A Hf substitutional on Ga (HfGa) in monoclinic InGaZnO4 in P2/m (Ga and Zn ordered in rows, charge +1, atom: O with 1 Ga at 1.90 Å, 1 Hf at 1.99 Å and 2 Zn at 2.01 to 2.44 Å, 2.0 Å from the defect) was studied in DFT-r2SCAN, where its ground-state q_Bader(O) equals -1.30 e and its Δq_Bader(O) relative to the pristine bulk equals 0.00 e.

A surface O atom (bonded to 2 Al, and to Mo of the adsorbate; 0.1 Å below the adsorbate-free surface's top heavy atom) beside the adsorbed product of the step MoCl5 → MoCl4* + Cl* on clean α-Al2O3(0001) slab (surface coverage 0.73 nm⁻²) was studied in r2SCAN on r2SCAN+rVV10 geometries (remark: the product may have lower forms), where its ground-state partial charge on O from Bader analysis equals -1.23 e and its Bader atomic charge q(O) in the core-hole final state, hole charge counted equals -0.81 e.

An added O atom (bonded to 5 Ti at 2.07 to 2.26 Å; in the electrode's outer plane) at O on N's site (in the electrode's outer plane) in a stack of TiN(001)/a-HfO2/TiN(001) MIM structure with 5.2 added oxygen atoms per nm² was studied in DFT-r2SCAN (remark: one small model of the interface; the stack has a lower, rebuilt form), where its Bader partial charge q of oxygen (ground state) equals -1.39 e.

An O atom (in ClMoO2; bonded to Mo) of the adsorbed product of the step O-H* + MoO2Cl2 → O-MoO2Cl* + HCl on amorphous HfO2 surface at a coverage of 6.7 OH per nm² (surface coverage 0.84 nm⁻²) was studied in r2SCAN on r2SCAN+rVV10 geometries (remark: one small patch, and a learned potential made the glass; the product may have lower forms), where its ground-state partial charge on O from Bader analysis equals -0.78 e, its Bader atomic charge q(O) in the core-hole final state, hole charge counted equals -0.50 e and its Bader electron gain ΔN of the adsorbate in response to core ionization (overestimates the transferred charge) equals 0.39.

Within DFT-r2SCAN, the Ga-Si pair (GaHf–SiHf) in monoclinic HfZrO4 in Pc (polar orthorhombic phase, alternating Hf/Zr (001) layers, charge state -1) is found to have a Bader charge on a single O atom at 2.8 Å from the defect centre, the lower of 2 distinct values there of -1.51 e, an O QTAIM charge (single atom, 2.8 Å from the defect centre, higher-valued of 2 site types there) of -1.31 e, a net atomic charge from Bader analysis for one Zr atom 3.0 Å from the center of the defect of 2.67 e, a net atomic charge from Bader analysis for one O atom 3.3 Å from the center of the defect of -1.34 e, a net atomic charge from Bader analysis for one O atom 3.5 Å from the center of the defect of -1.30 e and a net atomic charge from Bader analysis for one O atom 3.6 Å from the center of the defect of -1.33 e.

Within r2SCAN on r2SCAN+rVV10 geometries, a surface O atom (bonded to 2 Si, and to Al of the adsorbate; 0.7 Å below the adsorbate-free surface's top heavy atom) beside reacted AlMe3 (split into C2H6Al (on O) and CH3 (on Si)) on amorphous SiO2 with 4.1 OH per nm² (coverage 0.69 per nm²) (remark: one small patch, and a learned potential made the glass; the surface is metastable, as it has a lower form; other products may be lower) is found to have a ground-state partial charge on O from Bader analysis of -1.66 e and a Bader atomic charge q(O) in the core-hole final state, hole charge counted of -0.96 e.

An O atom (in C2H3O2; bonded to C; accepting 2 H bonds from O) of reacted acetic acid (split into C2H3O2 (on Zr) and H (on O)) on (-111)-oriented monoclinic ZrO2 after surface hydroxylation (4.5 × 10¹⁴ OH/cm² in bridging sites) (surface coverage 0.75 nm⁻²) was studied in r2SCAN on r2SCAN+rVV10 geometries (remark: other products may be lower), where its ground-state partial charge on O from Bader analysis equals -1.24 e, its Bader atomic charge q(O) in the core-hole final state, hole charge counted equals -0.71 e and its Bader electron gain ΔN of the adsorbate in response to core ionization (overestimates the transferred charge) equals 0.20.

A surface O atom (bonded to 3 Mo, and to W of the adsorbate; 0.1 Å above the adsorbate-free surface's top heavy atom) beside reacted W(CO)6 (split into C5O5W (on Mo and O) and CO (on Mo)) on Mo(110) surface with a 1/2 ML (2×1) oxygen overlayer in threefold sites (surface coverage 0.89 nm⁻²) was studied in r2SCAN on r2SCAN+rVV10 geometries (remark: other products may be lower), where its ground-state partial charge on O from Bader analysis equals -1.18 e and its Bader atomic charge q(O) in the core-hole final state, hole charge counted equals -0.80 e.

Within r2SCAN on r2SCAN+rVV10 geometries, an O atom (bonded to N) of intact adsorbed N2O on Ir(111), with a quarter layer of O in fcc hollows (2×2) (coverage 0.98 per nm²) (remark: at best metastable, as a reacted form is lower) is found to have a ground-state partial charge on O from Bader analysis of -0.28 e, a Bader atomic charge q(O) in the core-hole final state, hole charge counted of -0.30 e and a Bader electron gain ΔN of the adsorbate in response to core ionization (overestimates the transferred charge) of 0.71.

A surface O atom (bonded to 4 In; 2.2 Å below the surface's top heavy atom; one of 3 alike) of hydroxylated bixbyite In2O3(111) surface with 3.4 bridging OH groups per nm² was studied in r2SCAN on r2SCAN+rVV10 geometries, where its ground-state partial charge on O from Bader analysis equals -1.28 e and its Bader atomic charge q(O) in the core-hole final state, hole charge counted equals -0.81 e.

The Sn-Sn pair (SnZn–SnZn) in ZnO (charge +2, atom: O with 1 Sn at 2.02 Å and 3 Zn at 2.06 to 2.07 Å, 2.0 Å from the defect) was studied in DFT-r2SCAN, where its ground-state q_Bader(O) equals -1.27 e and its Δq_Bader(O) relative to the pristine bulk equals 0.00 e.

Within DFT-r2SCAN, the C-vacancy pair (CO–VO) in monoclinic Ga2O3 (O site (3 × Ga, 1.84–1.94 Å) + O site (4 × Ga, 1.87–2.07 Å), q = -2) is found to have a net atomic charge from Bader analysis for one O atom 4.4 Å from the center of the defect of -1.30 e.

An O atom (bonded to 1 Al at 1.96 Å, 2 Hf at 2.12 to 2.16 Å and 1 Ti at 2.54 Å; 1.8 Å into the amorphous HfO2 from the electrode's outer plane) in a stack of Ti3AlC(001)/a-HfO2/Ti3AlC(001) stack was studied in DFT-r2SCAN (remark: one small model of the interface; the stack's own moments are left out), where its Bader partial charge q of oxygen (ground state) equals -1.54 e and its number of electrons gained by the core-ionized atom in bands within ~1 eV of EF equals -0.02.